Calculated properties

Li3NbO4 (I-43m), at 300 K by DFT-r2SCAN => lattice thermal conductivity at a grain size of 100 nm 2.9 W/m-K, isochoric heat capacity Cv 3.37 MJ/(m³ K), anharmonic phonon linewidth as a percentage of phonon frequency (weighted by heat capacity) 3.8, size of cubic forces relative to harmonic forces in per cent for classical thermal motion 16